Relaxed structures from a DFT study of these cases:
- a Ga dangling bond (backed by three N) with Ge in place of the Ga near the interface of SiO2 on the polar faces of Al0.25Ga0.75N
- a Ga dangling bond (backed by three N) near the interface of SiO2 on the polar faces of Al0.25Ga0.75N

They can include metastable forms and reference structures, such as a clean host or a free molecule. Learned potentials proposed many of the starting structures, and made any amorphous part.

A periodic cell (Al20Ga58GeH5N75O73Si33, charge +1, net moment 1 μB), relaxed in r2SCAN:
265
Lattice="11.4786 0 0 -0.4415 11.4701 0 0.8757 -0.6175 24.9292" pbc="T T T"
N 8.492 7.16 0.488
N 2.297 8.825 0.45
N 4.621 11.049 0.588
N 9.402 4.142 0.692
N 3.291 5.704 0.728
N 0.158 6.433 0.712
N 5.418 7.917 0.69
N 6.238 4.879 0.753
N 10.752 9.549 0.85
N 7.782 10.31 0.847
N 1.878 0.402 0.869
N 10.371 1.119 0.935
N 7.223 1.889 0.873
N 1.031 3.381 0.855
N 4.13 2.683 0.958
Ga 10.289 7.698 1.229
Ga 4.091 9.287 1.213
Ga 6.79 0.069 1.347
Ga 3.742 0.834 1.307
Ga 11.152 4.686 1.34
Ga 8.028 5.392 1.25
Ga 1.919 7.02 1.267
Ga 7.217 8.5 1.301
Al 1.051 10.053 1.278
Ga 9.012 2.377 1.407
Ga 2.784 3.961 1.429
Al 5.017 6.16 1.378
Al 9.483 10.841 1.435
Al 0.592 1.642 1.458
Ga 5.908 3.155 1.5
N 8.034 5.436 3.248
N 10.274 7.71 3.219
N 4.105 9.215 3.226
N 1.101 9.972 3.204
N 6.774 0.075 3.306
N 3.725 0.842 3.289
N 0.626 1.632 3.327
N 11.17 4.678 3.293
N 5.005 6.207 3.284
N 1.972 7.002 3.264
N 7.159 8.472 3.259
N 9.444 10.783 3.314
N 8.974 2.392 3.357
N 5.909 3.192 3.418
N 2.807 3.985 3.368
Ga 1.95 0.316 3.875
Ga 10.325 1.111 3.928
Ga 4.121 2.64 3.942
Ga 1.031 3.422 3.946
Ga 9.391 4.197 3.921
Al 6.318 4.963 3.917
Al 3.261 5.737 3.907
Ga 0.165 6.47 3.868
Ga 8.513 7.21 3.886
Al 5.423 7.977 3.861
Al 2.382 8.75 3.88
Ga 10.783 9.491 3.856
Ga 7.661 10.262 3.91
Ga 4.573 11.009 3.914
Ga 7.209 1.86 3.965
N 1.938 0.327 5.831
N 6.325 4.961 5.821
N 3.232 5.745 5.818
N 5.415 8.016 5.783
N 2.404 8.729 5.82
N 10.777 9.503 5.816
N 10.321 1.099 5.872
N 7.192 1.826 5.909
N 4.114 2.637 5.89
N 0.995 3.431 5.885
N 9.443 4.201 5.879
N 0.188 6.439 5.86
N 8.522 7.234 5.852
N 7.625 10.298 5.88
N 4.6 10.997 5.89
Al 11.184 4.682 6.446
Al 1.931 6.973 6.418
Ga 10.304 7.733 6.435
Al 4.143 9.246 6.449
Ga 9.432 10.769 6.443
Al 6.765 0.076 6.481
Ga 3.7 0.828 6.476
Ga 0.618 1.61 6.472
Ga 8.982 2.383 6.453
Ga 5.897 3.173 6.483
Ga 2.782 3.945 6.451
Ga 8.079 5.448 6.505
Ga 5.011 6.236 6.495
Ga 7.174 8.497 6.485
Ga 1.058 10.021 6.452
N 11.187 4.658 8.345
N 1.932 6.952 8.337
N 6.765 0.093 8.386
N 3.671 0.871 8.441
N 0.652 1.565 8.427
N 8.982 2.368 8.382
N 5.866 3.213 8.446
N 2.811 3.905 8.395
N 10.279 7.762 8.402
N 4.181 9.22 8.373
N 1.063 10.079 8.441
N 9.445 10.75 8.397
N 8.038 5.431 8.474
N 5.061 6.235 8.502
N 7.137 8.469 8.469
Al 4.118 2.66 8.941
Ga 0.123 6.455 8.895
Ga 2.388 8.754 8.923
Ga 10.315 1.087 8.977
Ga 7.208 1.896 9.02
Ga 1.037 3.377 9.035
Ga 9.418 4.148 9.008
Ga 3.28 5.666 9.027
Ga 7.661 10.272 9.002
Ga 4.563 11.033 9.026
Al 1.959 0.357 9.055
Al 6.317 4.936 9.125
Ga 8.516 7.227 9.057
Al 5.424 7.995 9.146
Ga 10.78 9.521 9.052
N 4.084 2.715 10.783
N 10.31 1.084 10.888
N 9.438 4.085 10.926
N 0.132 6.52 10.855
N 2.372 8.678 10.868
N 7.7 10.275 10.923
N 1.986 0.37 11.011
N 7.259 1.903 10.977
N 0.989 3.305 10.993
N 3.197 5.707 11.02
N 8.575 7.236 11.041
N 4.535 11.012 11.022
N 6.316 4.924 11.092
Al 1.89 6.95 11.179
N 5.359 8.065 11.152
N 10.819 9.505 11.155
Ga 6.794 0.104 11.522
Ga 3.81 0.991 11.523
Ga 11.19 4.643 11.526
Al 0.554 1.525 11.571
Al 9.024 2.345 11.553
Ga 5.82 3.066 11.583
Ga 1.219 10.043 11.634
Ga 9.416 10.823 11.586
Ga 2.754 3.877 11.664
Ga 8.148 5.359 11.657
Ge 10.325 7.691 11.701
Ga 7.211 8.547 11.697
Al 3.96 9.328 11.664
Ga 4.973 6.202 11.807
O 5.078 1.963 13.034
O 2.651 9.776 13.111
O 11.723 0.947 13.191
O 9.324 2.14 13.246
H 2.794 3.774 13.183
O 11.367 5.274 13.217
O 6.95 -0.104 13.287
O 8.683 5.251 13.365
O 7.597 8.898 13.455
O 4.998 6.034 13.627
O 9.098 11.042 13.741
Si 10.307 1.095 13.972
Si 7.514 10.392 14.055
Si 10.073 5.289 14.177
Si 5.22 2.28 14.645
O 3.278 7.711 14.564
O 6.395 3.427 14.74
Si 3.002 9.291 14.686
O 4.394 10.061 14.892
Si 4.138 6.373 14.952
O 3.751 2.732 15.146
O 10.058 6.64 15.102
O 10.207 4.057 15.198
O 2.996 5.245 15.229
O 10.625 1.495 15.498
O 5.64 1.024 15.559
O 6.919 10.457 15.565
O 1.172 3.245 15.667
Si 2.704 3.763 15.823
O 7.752 5.63 15.847
O 1.897 9.545 15.829
Si 5.375 10.92 15.858
Si 11.085 2.989 16.008
Si 7.126 4.112 16.033
O 5.031 6.625 16.318
Si 8.931 6.722 16.257
O 8.63 8.316 16.506
O 10.933 9.67 16.639
O 8.153 3.058 16.702
O 5.921 4.31 17.103
Si 0.973 9.4 17.178
Si 9.481 9.428 17.348
O 4.871 10.571 17.342
O 2.979 3.804 17.39
O 10.629 3.107 17.565
Si 5.583 5.8 17.645
O 8.634 10.789 17.611
O 9.467 6.211 17.698
O 1.073 7.936 17.909
Si 9.068 3.006 18.055
O 1.444 10.54 18.249
O 6.921 6.321 18.449
O 4.39 5.661 18.713
O 8.871 1.628 18.85
Si 3.137 4.626 18.753
O 9.878 8.94 18.844
Si 5.375 -0.448 18.9
Si 8.481 0.073 18.944
Si 8.431 5.82 18.89
O 8.572 4.207 19.036
O 1.83 5.551 18.983
O 6.907 -0.057 19.136
O 4.493 0.902 19.107
Si 1.382 7.077 19.281
Si 1.697 -0.358 19.774
O 3.415 3.448 19.809
O 4.462 9.736 19.788
O 2.107 1.195 19.961
O 2.605 7.834 20.014
Si 3.594 1.866 20.076
Si 9.955 9.864 20.188
O 11.203 10.879 20.197
O 8.901 6.532 20.254
O 11.572 6.909 20.267
O 8.668 10.823 20.255
Si 3.281 9.121 20.722
O 2.167 10.291 20.825
Si 10.178 7.143 21.048
O 10.029 8.735 21.323
O 4.347 1.893 21.502
O 5.793 -0.264 22.077
O 3.651 8.661 22.243
O 10.091 6.453 22.544
Si 5.252 1.151 22.592
O 5.348 4.167 23.242
O 1.559 7.301 23.24
O 6.15 8.625 23.162
O 11.478 4.272 23.289
O 6.452 1.922 23.375
O 10.198 1.904 23.387
O 8.782 4.099 23.391
O 2.752 4.684 23.351
O 7.394 6.239 23.396
O 1.551 0.87 23.502
O 4.676 6.595 23.542
Si 2.703 8.37 23.547
Ga 6.021 10.365 23.518
O 8.208 -0.574 23.57
O 8.734 8.314 23.575
O 10.343 10.334 23.626
O 4.135 0.64 23.734
Ga 7.021 3.703 23.727
Ga 1.193 5.563 23.68
Si 8.954 6.726 23.671
O 2.004 9.85 23.678
Si 10.21 3.45 23.8
Si 6.147 7.223 23.838
Ga 11.284 0.58 23.878
Si 4.203 5.06 23.852
Si 2.72 -0.066 24.034
Si 8.868 9.843 24
H 8.061 1.245 24.775
H 1.937 2.752 24.758
H 11.573 9.026 24.757
H 5.099 2.109 24.873

A periodic cell (Al20Ga58GeH5N75O73Si33), relaxed in r2SCAN:
265
Lattice="11.4786 0 0 -0.4415 11.4701 0 0.8757 -0.6175 24.9292" pbc="T T T"
N 2.298 8.831 0.444
N 8.495 7.167 0.484
N 4.624 11.055 0.584
N 9.404 4.147 0.683
N 6.241 4.885 0.745
N 3.294 5.709 0.722
N 0.16 6.438 0.705
N 5.421 7.924 0.685
N 1.034 3.386 0.848
N 10.755 9.557 0.842
N 7.786 10.316 0.839
N 1.88 0.408 0.862
N 10.374 1.125 0.927
N 7.226 1.895 0.866
N 4.134 2.689 0.952
Ga 10.293 7.705 1.231
Ga 4.094 9.292 1.215
Ga 6.793 0.076 1.349
Ga 3.745 0.84 1.309
Ga 11.154 4.691 1.339
Ga 8.032 5.399 1.252
Ga 1.921 7.025 1.268
Ga 7.221 8.507 1.304
Al 1.053 10.059 1.281
Ga 9.014 2.384 1.406
Ga 2.786 3.966 1.428
Al 5.02 6.166 1.377
Al 9.486 10.847 1.435
Al 0.594 1.648 1.458
Ga 5.911 3.161 1.499
N 8.037 5.444 3.241
N 10.277 7.717 3.211
N 4.109 9.221 3.22
N 1.104 9.979 3.199
N 6.777 0.082 3.3
N 3.728 0.849 3.284
N 0.629 1.639 3.321
N 8.977 2.399 3.349
N 11.172 4.685 3.285
N 5.009 6.214 3.278
N 1.975 7.009 3.255
N 7.162 8.479 3.254
N 9.447 10.79 3.308
N 5.912 3.201 3.412
N 2.81 3.993 3.361
Ga 1.952 0.323 3.878
Ga 10.327 1.118 3.931
Ga 4.124 2.648 3.945
Ga 1.033 3.431 3.947
Ga 9.394 4.205 3.925
Al 6.322 4.971 3.921
Al 3.264 5.744 3.908
Ga 0.166 6.477 3.873
Ga 8.517 7.218 3.891
Al 5.427 7.984 3.865
Al 2.385 8.757 3.882
Ga 10.785 9.497 3.862
Ga 7.664 10.268 3.916
Ga 4.576 11.016 3.917
Ga 7.213 1.868 3.967
N 1.941 0.335 5.825
N 6.329 4.971 5.817
N 3.236 5.754 5.812
N 0.19 6.448 5.848
N 8.527 7.243 5.845
N 5.419 8.024 5.778
N 2.408 8.736 5.81
N 10.779 9.509 5.81
N 10.323 1.107 5.866
N 7.195 1.835 5.903
N 4.118 2.646 5.885
N 0.998 3.441 5.879
N 9.445 4.211 5.872
N 7.628 10.306 5.875
N 4.603 11.005 5.885
Al 1.93 6.981 6.423
Al 6.769 0.083 6.484
Ga 3.703 0.837 6.479
Ga 0.62 1.619 6.474
Ga 8.985 2.394 6.457
Ga 5.902 3.184 6.488
Ga 2.784 3.956 6.455
Al 11.187 4.695 6.454
Ga 8.084 5.461 6.518
Ga 5.014 6.245 6.502
Ga 10.308 7.74 6.456
Ga 7.181 8.502 6.498
Al 4.145 9.252 6.452
Ga 1.059 10.027 6.459
Ga 9.437 10.775 6.452
N 11.188 4.667 8.339
N 1.933 6.959 8.326
N 6.766 0.104 8.382
N 3.675 0.882 8.436
N 0.655 1.573 8.418
N 8.983 2.379 8.377
N 5.87 3.224 8.444
N 2.815 3.916 8.392
N 10.283 7.768 8.402
N 4.184 9.228 8.368
N 1.069 10.088 8.428
N 9.447 10.759 8.392
N 8.043 5.443 8.472
N 5.065 6.244 8.499
N 7.142 8.477 8.465
Al 4.121 2.673 8.942
Ga 0.118 6.464 8.948
Ga 2.386 8.757 8.92
Ga 10.315 1.096 8.976
Ga 7.213 1.906 9.025
Ga 1.036 3.389 9.037
Ga 9.422 4.161 9.017
Ga 3.278 5.682 9.032
Ga 7.664 10.278 9.004
Ga 4.566 11.04 9.028
Al 1.96 0.363 9.051
Al 6.326 4.949 9.133
Ga 8.531 7.24 9.111
Ga 10.781 9.521 9.09
Al 5.43 8.005 9.152
N 4.09 2.724 10.78
N 10.306 1.112 10.883
N 9.439 4.099 10.928
N 0.146 6.497 10.873
N 2.368 8.684 10.859
N 7.698 10.288 10.923
N 1.993 0.383 11.002
N 7.26 1.913 10.977
N 0.998 3.305 10.983
N 3.206 5.72 11.02
N 4.538 11.021 11.019
N 6.32 4.93 11.095
N 8.559 7.246 11.053
N 5.351 8.077 11.147
N 10.827 9.551 11.101
Al 1.876 6.951 11.184
Ga 6.799 0.111 11.524
Ga 3.807 0.998 11.508
Ga 11.202 4.67 11.514
Ga 9.437 10.826 11.54
Al 0.556 1.536 11.565
Al 9.026 2.366 11.559
Ga 5.824 3.079 11.579
Ga 1.187 10.045 11.587
Ga 2.753 3.889 11.656
Ga 8.166 5.403 11.657
Ga 7.227 8.537 11.688
Al 3.95 9.334 11.659
Ga 4.979 6.213 11.799
Ge 10.343 7.72 11.999
O 5.077 1.972 13.033
O 2.674 9.759 13.109
O 11.721 0.955 13.186
H 2.802 3.781 13.175
O 6.951 -0.07 13.295
O 9.316 2.135 13.253
O 11.392 5.132 13.257
O 8.689 5.225 13.375
O 7.544 8.911 13.458
O 4.992 6.036 13.627
O 9.095 11.038 13.75
Si 10.303 1.084 13.964
Si 7.511 10.407 14.046
Si 10.083 5.239 14.181
Si 5.212 2.273 14.642
O 3.272 7.701 14.604
Si 3.008 9.285 14.679
O 6.388 3.417 14.759
O 4.402 10.046 14.906
Si 4.14 6.364 14.956
O 3.739 2.72 15.145
O 10.084 6.58 15.132
O 10.166 4.024 15.239
O 2.999 5.236 15.243
O 10.629 1.469 15.498
O 5.621 1.02 15.565
O 6.927 10.472 15.567
O 1.161 3.239 15.684
Si 2.696 3.751 15.821
O 1.897 9.553 15.823
O 7.754 5.603 15.876
Si 5.38 10.918 15.856
Si 11.074 2.962 16.015
Si 7.126 4.086 16.052
O 5.041 6.603 16.324
Si 8.95 6.685 16.265
O 8.642 8.282 16.509
O 10.93 9.668 16.646
O 8.139 3.021 16.729
O 5.925 4.286 17.128
Si 0.975 9.399 17.167
Si 9.479 9.405 17.347
O 4.886 10.566 17.346
O 2.983 3.785 17.39
O 10.628 3.066 17.581
O 8.622 10.759 17.625
Si 5.588 5.782 17.651
O 9.472 6.19 17.72
O 1.076 7.937 17.906
Si 9.068 2.978 18.07
O 1.447 10.538 18.243
O 6.921 6.3 18.471
Si 3.136 4.616 18.745
O 4.389 5.649 18.718
O 9.879 8.918 18.845
Si 5.373 -0.454 18.899
O 8.872 1.602 18.874
Si 8.432 5.797 18.904
Si 8.475 0.049 18.957
O 1.828 5.543 18.967
O 4.488 0.897 19.103
O 8.577 4.184 19.052
O 6.902 -0.067 19.162
Si 1.382 7.068 19.271
Si 1.693 -0.366 19.767
O 3.403 3.442 19.811
O 4.451 9.733 19.787
O 2.106 1.185 19.967
O 2.605 7.819 20.013
Si 3.591 1.86 20.073
Si 9.957 9.847 20.184
O 11.195 10.876 20.181
O 8.903 6.513 20.268
O 11.575 6.891 20.263
O 8.662 10.793 20.266
Si 3.273 9.111 20.718
O 2.152 10.273 20.82
Si 10.186 7.129 21.048
O 10.049 8.723 21.321
O 4.353 1.891 21.494
O 5.792 -0.266 22.079
O 3.65 8.656 22.239
Si 5.256 1.152 22.588
O 10.1 6.452 22.551
O 5.351 4.169 23.237
O 1.558 7.308 23.237
O 6.154 8.629 23.156
O 11.482 4.274 23.281
O 2.756 4.695 23.342
O 6.457 1.924 23.366
O 10.206 1.908 23.377
O 8.784 4.096 23.379
O 7.401 6.246 23.393
O 1.554 0.874 23.492
O 4.684 6.597 23.536
Si 2.703 8.375 23.547
Ga 6.023 10.367 23.522
O 8.21 -0.57 23.561
O 8.74 8.322 23.564
O 10.345 10.342 23.613
O 4.136 0.65 23.73
Ga 7.023 3.706 23.726
Ga 1.194 5.568 23.679
Si 8.96 6.735 23.672
O 2.009 9.859 23.667
Si 10.213 3.453 23.794
Si 4.207 5.065 23.848
Si 6.153 7.228 23.836
Ga 11.288 0.585 23.876
Si 2.723 -0.06 24.03
Si 8.872 9.85 23.995
H 8.064 1.25 24.769
H 1.939 2.757 24.751
H 11.577 9.032 24.75
H 5.099 2.115 24.867

A periodic cell (Al20Ga58GeH5N75O73Si33, charge -1, net moment 1 μB), relaxed in r2SCAN:
265
Lattice="11.4786 0 0 -0.4415 11.4701 0 0.8757 -0.6175 24.9292" pbc="T T T"
N 2.262 8.839 0.415
N 8.458 7.18 0.478
N 4.583 11.054 0.558
N 9.362 4.154 0.651
N 6.206 4.89 0.716
N 3.26 5.714 0.685
N 0.12 6.443 0.664
N 5.39 7.924 0.654
N 1.832 0.408 0.837
N 7.183 1.899 0.838
N 0.995 3.391 0.816
N 10.715 9.56 0.808
N 7.743 10.317 0.804
N 10.334 1.134 0.899
N 4.092 2.697 0.93
Ga 7.993 5.404 1.232
Ga 1.881 7.027 1.233
Ga 10.256 7.709 1.208
Ga 4.057 9.29 1.19
Ga 6.752 0.08 1.323
Ga 3.7 0.845 1.279
Ga 11.114 4.696 1.307
Al 4.982 6.169 1.35
Ga 7.179 8.512 1.288
Al 1.01 10.061 1.256
Al 0.552 1.655 1.433
Ga 8.969 2.39 1.377
Ga 2.744 3.974 1.402
Al 9.444 10.852 1.399
Ga 5.869 3.167 1.475
N 11.123 4.687 3.248
N 7.986 5.444 3.212
N 4.961 6.214 3.247
N 1.929 7.008 3.215
N 10.229 7.716 3.178
N 7.111 8.482 3.227
N 4.061 9.221 3.186
N 1.055 9.98 3.166
N 6.725 0.087 3.268
N 3.679 0.852 3.25
N 0.581 1.645 3.291
N 8.924 2.405 3.315
N 2.762 3.996 3.331
N 9.395 10.794 3.268
N 5.861 3.205 3.384
Ga 0.12 6.478 3.846
Al 5.376 7.984 3.843
Al 2.335 8.755 3.849
Ga 10.732 9.499 3.828
Ga 1.903 0.326 3.852
Ga 10.274 1.123 3.895
Ga 7.16 1.873 3.943
Ga 4.073 2.651 3.924
Ga 0.985 3.437 3.924
Ga 9.346 4.208 3.899
Al 6.271 4.972 3.901
Al 3.216 5.746 3.885
Ga 8.467 7.218 3.863
Ga 7.612 10.273 3.885
Ga 4.523 11.018 3.89
N 5.358 8.02 5.749
N 1.882 0.336 5.791
N 10.259 1.114 5.82
N 0.945 3.448 5.849
N 9.391 4.215 5.84
N 6.271 4.967 5.792
N 3.181 5.753 5.783
N 0.139 6.447 5.81
N 8.465 7.237 5.806
N 2.351 8.732 5.764
N 10.712 9.507 5.764
N 7.561 10.307 5.831
N 7.134 1.838 5.873
N 4.059 2.645 5.861
N 4.538 11.003 5.851
Ga 0.555 1.623 6.435
Ga 8.925 2.399 6.432
Ga 2.732 3.959 6.446
Al 11.131 4.699 6.433
Al 1.877 6.983 6.402
Ga 10.248 7.733 6.416
Al 4.08 9.246 6.427
Ga 0.997 10.017 6.416
Ga 9.37 10.781 6.407
Al 6.705 0.084 6.453
Ga 3.641 0.836 6.463
Ga 5.84 3.184 6.479
Ga 8.025 5.459 6.498
Ga 4.955 6.24 6.49
Ga 7.123 8.501 6.466
N 6.69 0.105 8.34
N 8.913 2.389 8.345
N 11.126 4.67 8.312
N 1.877 6.964 8.294
N 10.212 7.746 8.342
N 4.114 9.216 8.331
N 9.361 10.772 8.329
N 3.601 0.874 8.421
N 0.574 1.582 8.366
N 5.802 3.222 8.432
N 2.763 3.919 8.382
N 7.976 5.434 8.445
N 7.082 8.473 8.419
N 0.983 10.07 8.357
N 5.002 6.231 8.477
Ga 10.239 1.098 8.939
Al 4.059 2.67 8.947
Ga 0.068 6.473 8.926
Ga 2.306 8.769 8.937
Al 1.851 0.336 8.985
Ga 7.149 1.899 9.006
Ga 0.976 3.393 9.008
Ga 9.361 4.166 9.007
Ga 3.208 5.696 9.042
Ga 10.685 9.512 9.019
Ga 7.588 10.28 8.966
Ga 4.503 11.012 8.999
Al 6.267 4.946 9.136
Ga 8.469 7.232 9.084
Al 5.372 7.995 9.119
N 10.226 1.119 10.843
N 4.037 2.683 10.803
N 11.574 6.51 10.837
N 1.842 0.365 10.887
N 7.205 1.903 10.94
N 0.944 3.324 10.945
N 9.383 4.104 10.921
N 2.288 8.72 10.851
N 7.588 10.301 10.876
N 3.142 5.727 11.036
N 8.489 7.229 11.017
N 10.638 9.517 10.954
N 4.456 10.987 10.993
N 6.27 4.926 11.1
N 5.323 8.048 11.073
Al 1.814 6.992 11.222
Ga 3.627 0.903 11.28
Ga 6.699 0.119 11.514
Al 0.485 1.553 11.491
Al 8.959 2.365 11.54
Ga 11.156 4.694 11.486
Ga 9.338 10.823 11.471
Ga 5.787 3.074 11.6
Ga 7.169 8.536 11.636
Ga 2.694 3.88 11.663
Ga 8.127 5.41 11.681
Al 3.918 9.248 11.67
Ga 0.959 10.017 11.709
Ga 4.933 6.227 11.799
Ge 10.268 7.766 11.942
O 11.686 1.085 13.136
O 5.299 2.144 13.128
O 9.236 2.157 13.244
H 2.758 3.75 13.183
O 11.42 5.161 13.222
O 6.895 -0.118 13.275
O 3.175 9.186 13.261
O 8.729 5.281 13.394
O 7.565 8.908 13.397
O 4.981 6.224 13.638
O 9.083 11.069 13.662
Si 10.276 1.128 13.915
Si 7.518 10.4 13.99
Si 10.136 5.263 14.182
Si 5.391 2.362 14.72
O 6.49 3.559 14.938
Si 3.231 9.203 14.878
Si 4.336 6.323 15.112
O 4.347 10.321 15.144
O 3.88 2.688 15.219
O 10.283 4.028 15.223
O 3.145 5.208 15.249
O 10.179 6.579 15.173
O 3.626 7.739 15.376
O 10.661 1.475 15.452
O 7.019 10.461 15.536
O 5.904 1.145 15.653
O 1.287 3.209 15.653
Si 2.817 3.732 15.829
O 1.887 9.524 15.771
Si 5.537 11.034 15.941
Si 11.192 2.942 15.969
O 7.963 5.51 16.062
Si 7.318 4.009 16.244
O 5.378 6.266 16.386
Si 9.105 6.657 16.364
O 8.709 8.237 16.592
O 10.943 9.701 16.716
O 8.361 2.899 16.792
Si 1.02 9.414 17.139
O 3.089 3.802 17.406
Si 9.507 9.388 17.424
O 6.234 4.101 17.461
O 5.224 10.676 17.477
O 10.839 3.023 17.564
O 8.596 10.702 17.747
Si 5.817 5.623 17.817
O 9.684 6.218 17.819
O 1.109 7.973 17.939
Si 9.308 2.911 18.119
O 1.534 10.561 18.198
O 7.118 6.228 18.628
Si 3.24 4.636 18.757
O 4.544 5.605 18.803
O 1.957 5.599 18.94
O 9.929 8.884 18.913
Si 5.541 -0.366 19.018
O 9.151 1.556 18.971
Si 8.653 5.751 18.985
Si 8.588 0.055 19.098
O 8.846 4.14 19.088
O 4.57 0.934 19.157
Si 1.493 7.108 19.275
O 7.023 0.111 19.413
Si 1.773 -0.348 19.715
O 3.432 3.467 19.843
O 4.591 9.781 19.839
O 2.144 1.212 19.914
O 2.73 7.873 19.982
Si 3.621 1.887 20.082
Si 10.069 9.819 20.236
O 11.286 10.866 20.153
O 11.743 6.873 20.337
O 9.091 6.455 20.366
O 8.769 10.749 20.384
Si 3.372 9.162 20.715
O 2.252 10.327 20.781
Si 10.357 7.116 21.124
O 10.237 8.71 21.38
O 4.319 1.913 21.535
O 5.757 -0.255 22.085
O 3.668 8.697 22.255
Si 5.228 1.159 22.605
O 10.206 6.471 22.646
O 6.165 8.627 23.125
O 5.331 4.174 23.206
O 1.56 7.306 23.193
O 10.156 1.905 23.349
O 8.763 4.103 23.336
O 11.485 4.23 23.258
O 2.733 4.709 23.303
O 6.432 1.93 23.378
O 7.411 6.256 23.369
O 8.173 -0.563 23.536
O 1.521 0.883 23.461
O 4.681 6.598 23.499
O 8.74 8.332 23.513
Si 2.68 8.39 23.524
Ga 5.99 10.357 23.511
Ga 1.16 5.57 23.641
O 1.96 9.864 23.633
O 10.31 10.359 23.595
O 4.104 0.644 23.736
Ga 7.004 3.718 23.705
Si 8.967 6.752 23.668
Si 10.184 3.451 23.763
Si 4.185 5.072 23.812
Si 6.148 7.226 23.805
Ga 11.255 0.599 23.852
Si 2.68 -0.058 24.008
Si 8.837 9.858 23.964
H 8.015 1.256 24.742
H 1.9 2.762 24.719
H 11.539 9.032 24.716
H 5.062 2.131 24.848
